Calculated properties

- h-BN, defect pair of a B-on-N antisite and an interstitial H atom, at the measured lattice, charge 0, Cs symmetry, atom: the defect's H, with 2 B as neighbours: DFT (r2SCAN) B–H–B bond angle 80 deg